{"formula": "Mg5In4Ga4Se17", "sg": "I-4", "xc": "r2SCAN+rVV10", "shear modulus G [GPa]": 18, "tensile modulus [GPa]": 47}
{"formula": "Ta5CN4", "sg": "Amm2", "xc": "r2SCAN", "largest local moment [Bohr magnetons]": 0.03, "saturation magnetization [T]": 0.03, "Fermi-level spin polarization magnitude [%]": 9}